Computed values

r2SCAN meta-GGA run on CaLaY₂In₄ in No. 166 finished: average partial charge on calcium by Bader partitioning = 1.31 e, average partial charge on lanthanum by Bader partitioning = 1.16 e, average partial charge on yttrium by Bader partitioning = 1.44 e, average partial charge on indium by Bader partitioning = -1.34 e
r2SCAN meta-GGA run on Y₂Mg₃Ag₄ in No. 164 finished: shortest Ag–Ag distance = 2.72 Å, d_NN(Mg–Ag) = 2.88 Å, d_NN(Y–Ag) = 2.96 Å
r2SCAN+rVV10 run on C10H20N6NiO8S2 in P-1 finished: E_form = -0.51 eV/atom
r2SCAN meta-GGA run on ZrTi₂In₄ in No. 139 finished: saturation magnetic polarisation J_s = 0.11 T, spin polarization at E_F = -20 %
r2SCAN meta-GGA run on L21 TmAu₂In finished: plasma frequency ω_p = 6.85 eV, square root of the mean-square Fermi velocity = 9.71 ×10⁵ m/s, product of resistivity and mean free path = 11.0 ×10⁻¹⁶ Ω m²
r2SCAN shifted to the HSE06 gap run on CsK₂InO₃ in No. 12 finished: refractive index at 589 nm at 40° to the c axis = 1.75, b-axis refractive index at 589 nm = 1.80, RI at 589 nm (vibration direction 49° from a) = 1.81
r2SCAN+U+rVV10 run on Be₂CoBr₆ in No. 15 finished: Co 3d electron count per atom (filled states) = 7.3, Co 3d-band center vs. VBM (occupied states) = -3.34 eV, Br 4p electron count per atom (filled states) = 5.3, Br 4p-band center vs. VBM (occupied states) = -1.80 eV
r2SCAN meta-GGA run on YMg₂ZrAu₄ in No. 123 finished: Im ε_inter at ħω = 3 eV = 9.7, Im ε_inter at ħω = 5 eV = 6.8
r2SCAN meta-GGA run on NiPtGa in No. 62 finished: Ga 4p electron count per atom (filled states) = 2.3, occupied Ga 4p band center relative to the Fermi level = -4.47 eV
r2SCAN+rVV10 run on Zn₃In₂Se₆ in No. 156 finished: d_NN(Zn–Se) = 2.37 Å, d_NN(In–Se) = 2.59 Å
r2SCAN meta-GGA run on Nb₄Ni₂N in No. 227 finished: mean Bader basin volume V_Bader of Nb = 14.7 Å3, mean Bader basin volume V_Bader of Ni = 14.2 Å3, mean Bader basin volume V_Bader of N = 9.9 Å3
r2SCAN meta-GGA run on YSc₂Pt₃ in No. 123 finished: average volume per atom = 18.8 Å³ per atom
r2SCAN meta-GGA run on Mg₃CuAl₃Si₂ in No. 189 finished: V_zz at the Si nucleus = -1.15 ×10²¹ V/m², (V_xx − V_yy)/V_zz at the Si site = 0.00
r2SCAN meta-GGA run on La₂ScCrSe₆ in No. 14 finished: average partial charge on lanthanum by Bader partitioning = 1.88 e, average partial charge on scandium by Bader partitioning = 1.78 e, average partial charge on chromium by Bader partitioning = 1.30 e, average partial charge on selenium by Bader partitioning = -1.14 e
r2SCAN meta-GGA run on SmPd₂Al₃ in No. 191 finished: Im ε_inter at ħω = 0.5 eV = 71, Im ε_inter at ħω = 0.75 eV = 20, Im ε_inter at ħω = 1 eV = 12, Im ε_inter at ħω = 1.25 eV = 11, Im ε_inter at ħω = 1.5 eV = 10, Im ε_inter at ħω = 2 eV = 10
r2SCAN meta-GGA run on Sc₅Zr₄ in No. 139 finished: average partial charge on scandium by Bader partitioning = 0.94 e, average partial charge on zirconium by Bader partitioning = -1.18 e
r2SCAN+U run on ZnTiSn(PO4)3 in R3c finished: E_form = -2.44 eV/atom
r2SCAN+rVV10 shifted to the HSE06 gap run on C₁₈H₁₂ClN₂O₂Rh in No. 2 finished: computed onset–gap separation (E_onset − E_gap) = 0.02 eV, absorption threshold for vertical transitions at α = 10 μm⁻¹ = 2.72 eV, direct-transition absorption coefficient α(589 nm) = 0.00 per μm, ideal solar conversion efficiency of a 0.5 micron thick PV cell without phonon-assisted absorption = 8.4 %
r2SCAN meta-GGA run on HfZnIn in No. 187 finished: reflectivity at 450 nm = 46 %, reflectivity at 550 nm = 47 %, reflectivity at 633 nm = 48 %, reflectivity at 650 nm = 48 %
r2SCAN meta-GGA run on Mg5In3 in Cmmm finished: single-crystal elastic constant C11 = 68.9 GPa, single-crystal elastic constant C12 = 34.8 GPa, single-crystal elastic constant C13 = 36.0 GPa, single-crystal elastic constant C22 = 76.3 GPa, single-crystal elastic constant C23 = 24.9 GPa, single-crystal elastic constant C33 = 76.1 GPa
HSE06 hybrid DFT run on CaFePuO₆ in No. 163 finished: size of the largest magnetic moment inside any iron atomic sphere = 4.01 Bohr magnetons, size of the largest magnetic moment inside any plutonium atomic sphere = 1.30 Bohr magnetons
r2SCAN meta-GGA run on ε-In₂S₃ finished: electron DOS effective mass = 0.11 m_0, effective density of states at the conduction band edge at 300 K = 8.7e+17 per cm³, energy offset of the second conduction band from the first = 1.58 eV, hole mass = 0.99 m_0, DOS effective mass m*_DOS (holes) = 3.4 m_0, effective density of states in the valence band at 300 K = 1.6e+20 per cm³
r2SCAN meta-GGA run on RhNpRuO₆ in No. 163 finished: E(VB) − E(VB−1) in the spin channel of the valence-band maximum = 0.03 eV
r2SCAN meta-GGA run on PdCu₆Ga in No. 187 finished: absorption cross section per unit volume of a small sphere in water from 400 to 700 nm = 19 μm²/μm³, absorption cross section per unit volume of a small sphere in water from 700 to 1350 nm = 3.4 μm²/μm³